First-principles data

| crystal | space group | system | theory | remark | result |
|---|---|---|---|---|---|
| Ba3Nb4O12 | No. 229 | neutral oxygen monovacancy, 38-atom cell, μ_i = μ_i(pure element) | DFT-PBEsol | - | formation enthalpy 6.31 eV |
| Hf8C2N3 | No. 12 | - | DFT-PBEsol | - | electronic DOS in a window of about ±0.4 eV centered on the Fermi energy 0.434 states/eV per atom; shear modulus (VRH average) 110.4 GPa; Young's modulus (Voigt–Reuss–Hill average) 280.4 GPa; ν (Hill average) 0.270; polycrystalline longitudinal elastic wave velocity v_l 5.122 km/s; polycrystalline shear wave velocity 2.874 km/s |
| CaPtAs | No. 187 | neutral calcium monovacancy (site 2 of 2), calculated in a cell of 36 atoms | DFT (r2SCAN) | - | average nearest-neighbor outward relaxation at the defect site -0.001 angstrom; largest host-atom relaxation distance 0.060 angstrom |
| (001) Ti5Ir6Zn surface | No. 71 | thickness t = 18.5 Å | DFT (r2SCAN) | - | nearest-neighbor distance averaged over all atoms 2.615 angstrom; film thickness (nucleus to nucleus) 17.14 angstrom; shortest nearest-neighbor distance 2.489 angstrom |
| Al3PAs2 | Imm2 | (010) surface, 6.0 Å film | PBE0@PBE | - | theoretical E_g (direct) 1.875 eV |
| GaAl4N5 | No. 71 | - | PET-OMAD-S (machine-learned potential) | without LO-TO splitting | highest Γ-point phonon frequency 766 cm^-1 |
| CsKIn2F6 | R3 | - | SevenNet-l3i5 (machine-learned potential) | - | shear modulus (VRH average) 10.06 GPa; Young's modulus (Voigt–Reuss–Hill average) 27.03 GPa; maximum zone-centre phonon frequency ω_max of the modelled cell 421.7 cm^-1; mixing energy relative to KInF3 and CsInF3 in the R-3 structure 6.446 meV per atom; ν (Hill average) 0.343; polycrystalline longitudinal elastic wave velocity v_l 3.194 km/s |
| (100) YFe4As2 surface | No. 136 | thickness t = 7.1 Å | hybrid DFT (HSE06) | - | electronic DOS in a window of about ±0.2 eV centered on the Fermi energy 0.311 states/eV per atom; DOS spin polarization near E_F -37.04 %; largest atomic spin magnetic moment 2.944 μB |